Calculated properties

Tl9NdTe6 in I4/m
functional: r²SCAN+rVV10
E_form: -0.58 eV atom⁻¹